Calculated properties

Calculations on gold substituting for gallium (Au_Ga) in zinc blende gallium arsenide (charge +1, spin 3/2, about C3v symmetry) with PBEsol on HSE06 geometries (remark: the ground state is unsure; not a gapped ground state in this method) yield a N↑ − N↓ summed over all As atoms of 2.13 electrons, a N↑ − N↓ summed over all Au atoms of 0.37 electrons and a N↑ − N↓ summed over all Ga atoms of 0.50 electrons.